Calculations on Hf2TiO6 (space group P-3m1) with HSE06+D3(BJ) yield a calculated min. direct gap of 3.992 eV.

Calculations on TlNbOBr4 (space group C2) (at 1 GPa) with RS-DDH yield a calculated min. direct gap of 2.294 eV.

With HSE, we obtain for 2H-CuAlO2 (space group P63/mmc) a calculated min. direct gap of 3.968 eV.

Calculations on CsLuSTe (space group R3m) (on the lattice of CsLaSTe) with WC yield a calculated min. direct gap of 1.873 eV.

Calculations on AlGa2P2N (space group Cm, No. 8) with GW (G0W0 from HSE06) yield a calculated min. direct gap of 1.745 eV.

Calculations on Be2Si2P3Sb (space group C2, No. 5) (on the lattice of Be2Si2P3As) with HSEsol yield a calculated min. direct gap of 1.228 eV.

With HSE, we obtain for ScAsS2 (space group P1, No. 1) a calculated min. direct gap of 2.032 eV.

With HSE, we obtain for K4InI3Br2 (space group C2/m) (+3% uniaxial strain along [010]) a calculated min. direct gap of 3.462 eV.

Calculations on K2YbCl4 (space group I4/mmm) with HSE yield a calculated min. direct gap of 2.519 eV.

With PBEsol+D3(BJ), we obtain for NaZnAs (space group P-6m2) a calculated min. direct gap of 0.514 eV.

With r2SCAN+D3(BJ), we obtain for ordered AlTe0.5Se0.5 (space group R3m, No. 160) (on the lattice of Ga2TeSe) a calculated min. direct gap of 1.600 eV.

With N12-SX, we obtain for Ag2MgSiSe4 (space group I-42m, No. 121) (+3% uniaxial strain along [001], other dimensions held) a calculated min. direct gap of 1.836 eV, a ΔE vs. the undeformed cell of 4.432 meV per atom and a uniaxial normal stress (compression negative) of 2.008 GPa.

Calculations on Al2Se3 (space group R-3m) with optPBE-vdW yield a calculated min. direct gap of 1.111 eV. In the lab, Al2Se3 (defect wurtzite, P63mc) shows a band gap of 3.1 eV (300 K).

With BEEF-vdW, we obtain for VNaOCl4 (space group C2, No. 5) a calculated min. direct gap of 1.327 eV.

Calculations on zinc-blende BeSe (space group F-43m) (+3% shear strain between [001] and [110]) with DD-RSH-CAM yield a calculated min. direct gap of 5.604 eV. When unstrained BeSe (zincblende, F-43m) is measured, the smallest direct gap is 5.5 eV (direct gap at zone centre).

Calculations on GaLaSe2 (space group R-3m, No. 166) with TASK yield a calculated min. direct gap of 2.842 eV.